Computed values

Crystal	Symmetry	Case	Method	Remark	Result
HfTe2	-	sheet	PBEsol	-	average nearest-neighbor distance 2.861 Å; out-of-plane distance between the outermost atoms 3.575 Å; lattice parameter along the a axis 3.870 Å; Te-site bond length averaged over the 3 nearest neighbours 2.861 Å
PbSrSn2O6	P4/mmm, no. 123	-	PBEsol	doubtful	harmonic mean of the directional hole effective masses 1.260 mₑ